Calculated properties

crystal; functional; result
metathesis reaction Rh(CH2CHCH2)3 + AlI3 → Rh(CH2CHCH2)2I + Al(CH2CHCH2)I2 in the gas phase; ωB97X-D3(BJ); "length of the newly formed Rh–I bond in the first product 2.64 angstrom; MBO(Rh–I) for the new bond in the first product 0.83; Hirshfeld charge q(Rh) in the first product 0.30 e; newly formed Al–C bond distance in product 2 1.95 angstrom; Mayer bond order (MBO) of the newly formed Al–C bond in the second product 1.57; q_Hirshfeld(Al) in product 2 0.38 e"
the gas-phase ligand exchange Rh(CH2CHCH2)3 + SiH2I2 → Rh(CH2CHCH2)2I + SiH2ICH2CHCH2; ωB97X-D3(BJ); "length of the newly formed Rh–I bond in the first product 2.64 angstrom; MBO(Rh–I) for the new bond in the first product 0.83; Hirshfeld charge q(Rh) in the first product 0.30 e; newly formed Si–C bond distance in product 2 1.87 angstrom; Mayer bond order (MBO) of the newly formed Si–C bond in the second product 1.06; q_Hirshfeld(Si) in product 2 0.29 e"